DFT results

- Ta(ads) on the CuAl2-type Ta2Si(211) surface (Si termination), surface atoms displaced to the lowest-energy structure found in the as-cut cell: DFT (r2SCAN) (remark: not checked against measurements; may include the magnetism of the slab's underside; uses lower magnetic states in which it wasn't relaxed; this form of the face wouldn't be stable in equilibrium) Vineyard attempt frequency (along [-111]) 2.6 THz, magnitude of the saddle's imaginary frequency (along [-111]) 1.9 THz
- gas-phase reaction HfI4 + HOSiH2OSiH2OH → Hf(OSiH2OSiH2OH)I3 + HI, path: proton relay through the neighboring OH; second reactant: a molecular model of a pair of neighbouring silanols; surface modeled: silica: transition-state theory with Eckart tunneling on PBE0-D3(BJ)//ωB97X-D3(BJ) (remark: not checked against measurements; the direct proton transfer may be lower; overstated, as the saddle lies below the reactants) log10 of the rate constant in cm³ molecule⁻¹ s⁻¹ (100 °C, high-pressure limit) -12.6, log10 of the rate constant in cm³ molecule⁻¹ s⁻¹ (200 °C, high-pressure limit) -13.4, log10 of the rate constant in cm³ molecule⁻¹ s⁻¹ (300 °C, high-pressure limit) -13.9, log10 of the rate constant in cm³ molecule⁻¹ s⁻¹ (400 °C, high-pressure limit) -14.2